formula, case, functional, remark, initial-state In 1s core-level binding energy shift relative to the In average in the defect-free film [eV], initial-state chemical shift of the In 1s XPS binding energy from the same atom's defect-free value [eV]
amorphous InGaZnO4, "In atom (bonded to 5 O and 1 H; to 6 O without the defect; 1.90 Å from the defect) at an O vacancy holding two H (charge 0; as two H on metals; the missing O was bonded to 3 In and 1 Zn; nearest metals Zn at 1.9 Å, In at 2.2 Å, In at 2.2 Å, In at 2.3 Å and Zn at 3.0 Å)", r²SCAN, not checked against measurements; a learned potential made the glass; with the core hole its sign may differ, 0.03, 0.32
a-In–Ga–Zn–O with cation ratio In:Ga:Zn = 5:1:3, "In atom (with a share of the trapped electrons; neighbours O at 2.08, 2.10 and 2.20 Å; nearest metal Zn at 2.64 Å; 3.13 Å from the defect) at interstitial H (charge -1; as a hydroxyl; nearest metals Ga at 2.4 Å, Ga at 2.5 Å, In at 2.6 Å, Zn at 3.0 Å and In at 3.1 Å)", r²SCAN, "not checked against measurements; a learned potential made the glass; it may ionize in a larger cell; metals trap two of the electrons, and in HSE06 such forms are almost never as stable as charge +1; includes a lasting rearrangement of the glass; without the cell's charged background, about 0.2 eV higher per unit of positive charge; with the core hole its sign may differ", 0.01, 0.09